[hybrid DFT (HSE06)] Te2SeO7 (010) surface (Pmn21), O-terminated, with Se, 2 O and O beneath, from the bulk band edges: E_vac − E_CBM = 4.48 eV
[DFT (r2SCAN)] Al2GeO5 (100) surface (Cmcm), Al2GeO5-terminated, with Al2GeO5 beneath: change in distance of the outermost Al atoms from the slab midplane on relaxation = -0.09 Å, change in distance of the outermost Ge atoms from the slab midplane on relaxation = -0.07 Å
[r²SCAN with HSE06 band edges] Be2SnSiAs4 (I-4), oxygen incorporated on the arsenic sublattice (O_{As}): number of unpaired electrons (q = +1) = 0.00, number of unpaired electrons (q = 0) = 1, number of unpaired electrons (q = -1) = 0.00
[r²SCAN+rVV10] ordered InSb0.5As0.5 (I-42d), neutral vacancy on the arsenic sublattice (V_{As}), As-rich limit: E_f (unrelaxed) = 2.70 eV
[DFT (r2SCAN)] SiC (F-43m), migration of the tungsten interstitial, 3C, 1+ charge state, unpaired electrons: 1: 3D migration barrier = 1.46 eV
[RPA+ on HSE06's orbitals] BeO, oxygen vacancy diffusion, wurtzite, 2+ charge state (remark: not checked against measurements): single-hop diffusion barrier at the shortest hop distance of 2.68 Å = 2.30 eV
[DFT (r2SCAN)] SrCu2GeSe4 (Ama2), self-trapped electron (remark: no self-trapped carrier was found): self-trapping energy EST = 0.00 eV
[r²SCAN with HSE06 band edges] La2MgTiO6 (P21/c), Zr on La's site (remark: further charges may be stable): PL FWHM (300 K, hole capture, initial charge 0) = 0.62 eV
[r²SCAN+rVV10] CsSn2Cl5 (I4/mcm), neutral vacancy on the chlorine sublattice (V_{Cl}), Wyckoff position 16l (0.16, 0.66, 0.37), in the Cl-rich limit: formation energy E_f = 3.33 eV
[hybrid DFT (HSE06)] BaMg5Bi4 (P-3m1), vacancy on the bismuth sublattice (V_{Bi}), 2d site at (1/3, 2/3, 0.4): (1+/0) donor level above the valence band = 0.55 eV, donor ionization energy (1+/0) = 0.04 eV, acceptor ionization energy (0/1-) = 0.59 eV, (0/1-) acceptor level below the conduction band = 0.00 eV
[DFT (r2SCAN)] BaW2TeO9 (001) surface (P21), Ba-terminated, with O beneath: isotropic part of the surface stress tensor (positive for tension) = 0.3 N/m
[hybrid DFT (HSE06)] NaFeF3 (Cmcm), (001) surface, ending in F over Fe, from the bulk band edges: E_vac − E_CBM = 2.01 eV
[DFT (r2SCAN)] Ba2InGa4Al3 (P-4m2), (112) surface, ending in Al over Ga: WF = 3.58 eV
[r²SCAN with HSE06 band edges] Cu2Ga2SeS3 (C2), nitrogen incorporated on the sulfur sublattice (N_{S}), Wyckoff site 2b, x = 0, y = 0.24, z = 0.5 (remark: further charges may be stable): acceptor ionization energy (0/1-) = 0.38 eV, (0/1-) acceptor level below the conduction band = 1.55 eV
[DFT (r2SCAN)] LaPS (100) surface (Pnma), P-terminated, with LaS beneath, from the bulk band edges: E_vac − E_VBM = 3.98 eV
[hybrid DFT (HSE06)] B-type Dy2O3 (100) surface, DyO-terminated, with O beneath, from the bulk band edges (remark: 4f levels left out): E_vac − E_CBM = -0.26 eV
[r²SCAN with HSE06 band edges] BiRuSe (P21/c), vacancy on the bismuth sublattice (V_{Bi}) (remark: further charges may be stable): ZPL position for hole capture by a center of charge -1 = 0.65 eV, structural relaxation energy after a defect of charge -1 captures a hole = 0.06 eV, emission peak energy for radiative hole capture in charge state -1 = 0.59 eV, PL FWHM (300 K, hole capture, initial charge -1) = 0.13 eV
[hybrid DFT (HSE06)] Nb3SBr7 (P3m1), vacancy on the sulfur sublattice (V_{S}) (remark: further charges may be stable): (1+/0) donor level above the valence band = 0.46 eV, donor ionization energy (1+/0) = 1.14 eV
[r²SCAN with HSE06 band edges] CaZr(SO4)3 (R3c), zirconium-on-calcium antisite defect (Zr_{Ca}), at the allowed chemical potentials that minimize its formation energy (remark: further charges may be stable): formation energy for EF in the middle of the band gap = 0.24 eV
[r²SCAN with HSE06 band edges] NdB3O6 (C2/c), Zr on Nd's site (remark: 4f levels left out): (2-/3-) triple acceptor level above the valence band = 6.95 eV, (2-/3-) triple acceptor level below the conduction band = 0.43 eV
[DFT (r2SCAN)] β-CdP2 (103) surface (P43212), P-terminated, with Cd beneath, from the bulk band edges: E_vac − E_CBM = 3.71 eV
[hybrid DFT (HSE06)] FeVO4·H2O (010) surface (P-1), terminated by H (out of OH), with O, H, O (out of OH) and Fe beneath, from the bulk band edges: E_vac − E_VBM = 7.77 eV
[r²SCAN with HSE06 band edges] Ti2SnO6 (P-31m), interstitial titanium (Ti_{i}) (remark: further charges may be stable): ZPL position for hole capture by a center of charge +3 = 3.29 eV, structural relaxation energy after a defect of charge +3 captures a hole = 0.89 eV, average phonon energy ⟨ħω⟩ for hole trapping at a defect of charge +3 = 74 meV, lower bound to the Huang-Rhys S factor for hole capture at a centre in charge state +3 = 12.0, classical barrier ΔEb for non-radiative hole capture in the +3 charge state = 1.61 eV, emission peak energy for radiative hole capture in charge state +3 = 2.40 eV
[r²SCAN+rVV10 with HSE06 band edges] ordered MgTe0.5Se0.5 (P3m1): p-type pinning level above the valence band edge = 0.07 eV